DFT results

Within HSE06 on r2SCAN geometries, an O atom (bonded to 1 In and 2 Zn; 3.45 Å from the defect) at an O vacancy (charge +2; the missing O was bonded to 1 In and 3 Zn; nearest metals Zn at 2.0 Å, Zn at 2.1 Å, In at 2.3 Å, Zn at 2.6 Å and In at 3.2 Å) in amorphous InGaZnO$_{4}$ (a-InGaZnO$_{4}$) (remark: such values missed their lab check; a learned potential made the glass) is found to have a ¹⁷O C_Q of -0.95 MHz.